DFT results

According to evGW@r2SCAN, Ga₃BP₄ (R3m, No. 160) (-1% uniaxial strain parallel to [0001]) has a computed bandgap of 1.75 eV.